Crystal; Symmetry; Functional; Result
TiFe4Si2; P42/mnm; r2SCAN meta-GGA; "unscreened plasma energy of free electrons 3.08 eV; least unscreened plasma energy over polarisations 2.40 eV; lowest plasmon 18.86 eV; plasmonic quality −ε1/ε2 at 633 nm 0.06; sunlight absorbed by an opaque piece 40 %; daylight through a 10 nm film 20 %"
FeCl2; C2/m; r2SCAN+U+rVV10; mean spins with what they induce (Fe) 4 μB
Ga2NiNd; Cmmm; r2SCAN meta-GGA; formation energy -0.7 eV/atom
Mo2WV2; C2/m; r2SCAN meta-GGA; "field gradient Vzz (W) -2.13 ×10²¹ V/m²; field gradient's asymmetry (W) 0.90"
VSrHO2; P4/mmm; r2SCAN meta-GGA; "nearest neighbours (V–H) 1.83 Å; nearest neighbours (V–O) 1.96 Å; nearest neighbours (Sr–O) 2.69 Å"
AuRuY2; Fm-3m; r2SCAN meta-GGA; "plasma frequency 5.68 eV; rms Fermi velocity 7.09 ×10⁵ m/s; resistivity times mean free path 11.3 ×10⁻¹⁶ Ω m²"
Sn2Cs2Se3; P-1; r2SCAN+rVV10; "nearest neighbours (Sn–Se) 2.68 Å; nearest neighbours (Cs–Se) 3.56 Å"
C12H8CdN10S2; Aea2; r2SCAN+rVV10; "mean Bader basin volume (Cd) 14.9 Å³; mean Bader basin volume (C) 9.7 Å³; mean Bader basin volume (N) 15.0 Å³; mean Bader basin volume (H) 5.9 Å³; mean Bader basin volume (S) 33.2 Å³"
TiSc3C2Se2; P3m1; r2SCAN meta-GGA; field gradient Vzz (Ti) 0.00 ×10²¹ V/m²
CrReO4; C2/m; r2SCAN+U; "log moment slope with log volume 0.97; hydrostatic bulk modulus 244 GPa"
PbPtP2O8; C2/m; HSE06 hybrid DFT; "computed least direct gap 3.45 eV; computed band gap with spin-orbit coupling 3.32 eV; computed least direct gap with spin-orbit coupling 3.48 eV"
Fe2NdBaO5; Pmma; r2SCAN+U; "mean Bader charge (Ba) 1.57 e; mean Bader charge (Nd) 2.20 e; mean Bader charge (Fe) 1.57 e; mean Bader charge (O) -1.38 e"
W2AlMnO8; P-1; r2SCAN+U; "electrons per atom (filled shells, O 2p) 5.0; band centre from the valence band top (filled shells, O 2p) -4.91 eV"
FeHgBr4; P-42c; r2SCAN+U+rVV10; "field gradient Vzz (Fe) 19.9 ×10²¹ V/m²; field gradient's asymmetry (Fe) 0.52; field gradient Vzz (Br) -25.8 ×10²¹ V/m²; field gradient's asymmetry (Br) 0.89; quadrupole coupling size (Br) 193 MHz; highest NQR line (Br) 108 MHz"
YbTa2B6; P6/mmm; r2SCAN meta-GGA; formation energy -0.8 eV/atom
Ga4Ni4Y3; Immm; r2SCAN meta-GGA; "width of hyperbolic range 0.00 eV; mean interband ε2 from 800 to 2500 nm 41"